Compound  Symmetry  Case  Method  Remark  Result
HfTi2Al2  -  (100) film, about 7 Å thick (on the ordered crystal's own axes)  r2SCAN  -  D(E) averaged from about 0.2 eV below to about 0.2 eV above EF 1.054 states/eV per atom
Au5Cu6Zn(001) slab  Immm  11.8 Å film  vdW-DF2  doubtful  D(E) averaged from about 0.2 eV below to about 0.2 eV above EF 0.332 states/eV per atom
V2W5  -  (001) surface slab, about 14 Å thick ({310} on the underlying cubic axes), with Mo for the outermost W  PBEsol  -  D(E) averaged from about 0.2 eV below to about 0.2 eV above EF 0.627 states/eV per atom
Nb3Al2  P4/mbm  -  HSE12s  -  D(E) averaged from about 0.2 eV below to about 0.2 eV above EF 0.308 states/eV per atom
IrBiO4  P21/c  (001) surface, 7.3 Å film  vdW-DF-cx  -  D(E) averaged from about 0.2 eV below to about 0.2 eV above EF 0.625 states/eV per atom
MnFeAl  P4/nmm  -  PBEsol  -  D(E) averaged from about 0.2 eV below to about 0.2 eV above EF 0.990 states/eV per atom; spin polarization P close to the Fermi level 32.21 %; isotropic shear modulus μ (Hill approximation) 112.2 GPa; VRH Young's modulus 278.3 GPa; stiffness matrix element C11 293.3 GPa; stiffness matrix element C12 89.62 GPa
MgZr2Au3  -  (101) surface slab, about 12 Å thick ({301} on the underlying tetragonal axes), with Cu for the outermost Au  optPBE-vdW  -  D(E) averaged from about 0.2 eV below to about 0.2 eV above EF 0.795 states/eV per atom
CaNbB4  -  (11-20) film, about 8 Å thick, with Mg for the outermost Ca  HSE06  -  D(E) averaged from about 0.2 eV below to about 0.2 eV above EF 0.291 states/eV per atom
Ag3Al(001) slab  C2/c  11.7 Å film  r2SCAN  -  D(E) averaged from about 0.2 eV below to about 0.2 eV above EF 0.287 states/eV per atom
alpha-Po(311) slab  -  6.0 Å film  r2SCAN+D3(BJ)  -  D(E) averaged from about 0.2 eV below to about 0.2 eV above EF 0.311 states/eV per atom
Y5InSe4  I4/m  -  MS-B86bl  -  D(E) averaged from about 0.2 eV below to about 0.2 eV above EF 0.350 states/eV per atom
MoP2(100) slab  Cmc2_1  6.2 Å film  r2SCAN  -  D(E) averaged from about 0.2 eV below to about 0.2 eV above EF 0.728 states/eV per atom
TaCoNi2(100) slab  I-4m2  9.1 Å film  LDA  -  D(E) averaged from about 0.2 eV below to about 0.2 eV above EF 1.062 states/eV per atom
Ti5WRu6  -  (001) surface slab, about 13 Å thick ({110} on the underlying cubic axes), with Al for the outermost Ru  SG4  -  D(E) averaged from about 0.2 eV below to about 0.2 eV above EF 0.573 states/eV per atom
Ag3Cu  -  (110) surface slab, about 8 Å thick ({100} on the underlying cubic axes), with Cd for the outermost Ag  PBEsol  doubtful  D(E) averaged from about 0.2 eV below to about 0.2 eV above EF 0.284 states/eV per atom
YCr6Ge6  P6/mmm  (10-11) surface, 7.7 Å film  PBEsol  doubtful  D(E) averaged from about 0.2 eV below to about 0.2 eV above EF 0.790 states/eV per atom; spin polarization P close to the Fermi level 7.65 %; maximum atom-resolved spin moment 1.024 Bohr magnetons
SrAuCuGe2(100) slab  I-4m2  6.5 Å film  PBEsol  -  D(E) averaged from about 0.2 eV below to about 0.2 eV above EF 0.490 states/eV per atom
Mo2C  Pnnm  -  optB88-vdW  -  D(E) averaged from about 0.2 eV below to about 0.2 eV above EF 0.572 states/eV per atom
RuFeAl2(110) slab  Fm-3m  8.3 Å film  MS-PBEl  -  D(E) averaged from about 0.2 eV below to about 0.2 eV above EF 0.496 states/eV per atom; spin polarization P close to the Fermi level -20.06 %; maximum atom-resolved spin moment 2.654 Bohr magnetons
Nb4InC2Se  P-6m2  -  HSE06  -  D(E) averaged from about 0.2 eV below to about 0.2 eV above EF 0.322 states/eV per atom
Hf6CN5(010) slab  Cmmm  20.4 Å film  HSE06  -  D(E) averaged from about 0.2 eV below to about 0.2 eV above EF 0.220 states/eV per atom
ordered Hf0.7Zr0.3  Immm  -  HSEsol  -  D(E) averaged from about 0.2 eV below to about 0.2 eV above EF 0.868 states/eV per atom
La3RuTe(010) slab  C2/m  8.6 Å film  r2SCAN  -  D(E) averaged from about 0.2 eV below to about 0.2 eV above EF 0.632 states/eV per atom
PtCu5(001) slab  P2/m  6.2 Å film  PBEsol  -  D(E) averaged from about 0.2 eV below to about 0.2 eV above EF 0.419 states/eV per atom